Calculated properties

crystal & space group & case & method & result \\
\hline
AgZnPO4 & P21/c, #14 & n-type carriers & HSE06 + spin-orbit coupling & Seebeck coefficient S at T = 600 K and doping concentration 1e+18 cm⁻³ -492 μV K⁻¹; Seebeck coefficient S at T = 600 K and doping concentration 1e+19 cm⁻³ -297 μV K⁻¹; Seebeck coefficient S at T = 600 K and doping concentration 1e+20 cm⁻³ -124 μV K⁻¹ \\
LiCu(SO4)F & C2/c & - & hybrid DFT (HSE06) & ε∞ 2.65; n 1.63; Δn 0.148; sub-bandgap reflectance 0.057; αel 7.42 Å³ per formula unit \\